[HISS] interstitial H near the interface of nitrided SiO2 on Si(110), interface 1, 9.4 Å into the Si, coordinated by 2 Si in charge state +1 and 1 Si in charge state -1, Fermi level at the valence-band maximum of Si, relative to the H2 molecule (remark: one site in one model; not checked against measurements): ΔH_f (q = +1) = 0.64 eV, ΔH_f (q = 0) = 1.82 eV
[DFT-PBEsol] (101) surface of α-cristobalite SiO2 with 4.9 Q³ silanols/nm², band of the C-H stretch of CH2 bonded to C and N (mixed with the antisymmetric C-H stretch of CH2 bonded to two C; the highest in wavenumber of 3 such; one mode per cell) at the reacting site after the step O-H* + SiMe3(NC4H8) → O-SiMe2(NC4H8)* + CH4, computational cell 1.6 nm² in area (remark: not checked against measurements; the product may have lower forms): IR intensity per cell with the field normal to the surface = 1.1 km/mol
[rev-vdW-DF2//r2SCAN+rVV10] unpassivated, adsorbate-free Ge(001) surface, 2×1, reaction SiF4(g) → SiF3* + F* (dissociative adsorption; the two halves go to the two atoms of one dimer) at whichever two nearby dimer atoms give the lowest path (bare Ge and bare Ge), slab model with a 2.56 nm² lateral cell (remark: not checked against measurements): energy of adsorption before reaction, with negative values for bound states = -0.24 eV, energy change on going from the separated reactants to the product = -0.28 eV
[r2SCAN+rVV10] non-polar orthorhombic (Pbcn) HfO2 with La on 12.5% of the cation sites and compensating vacancies on 3.12% of the O sites, with the dopants filling adjacent cation planes in turn, normal to the polar phase's c axis, Hf28La4O62 periodic cell, no epitaxial constraint, relaxed lattice (remark: not checked against measurements; the polar phase is strongly distorted): relative energy with respect to the ferroelectric Pca2_1 phase = 75.4 meV per formula unit
[DFT (r2SCAN)] B on Si's site near the interface of SiO2 on the polar faces of 4H-SiC, 3.7 Å into the 4H-SiC from interface 1, the Si face, (0001), of 4H-SiC against SiO2 (remark: one site in one model; shallow levels aren't counted): equilibrium defect charge at E_F − E_V = 0, referenced to the 4H-SiC valence band = 0.00 e, q at E_F = E_CBM (4H-SiC) = -1 e
[DFT (r2SCAN)] W(110)/a-HfO2/W(110) stack with 6.2 extra O atoms per nm², O atom (bonded to 3 W at 2.06 to 2.35 Å and 1 Hf at 2.06 Å; 2.6 Å from the defect's centre; 1.4 Å outside the electrode's outer plane) at interstitial O (1.3 Å outside the electrode's outer plane) in a stack (remark: one small model of the interface; the stack has a lower, rebuilt form; includes a wider rearrangement of the stack): O Bader charge (ground state) = -1.26 e
[optB86b-vdW on r2SCAN geometries] TiSi2 (Cmcm), vanadium incorporated on the silicon sublattice, lowest-energy inequivalent site (remark: not checked against measurements): heat of solution of vanadium (references: bulk V and bulk Si) = 0.64 eV
[r2SCAN-D4//ωB97X-D3(BJ)] gas-phase protolysis Ru(CH3)Cp(CO)2 + CH3OH → Ru(CH3O)Cp(CO)2 + CH4 (remark: the same calculation in ωB97M-V missed its lab check on activation energies): TS enthalpy at 298 K relative to separated reactants (singlet pathway, step 1 of 2) = 142.5 kJ mol⁻¹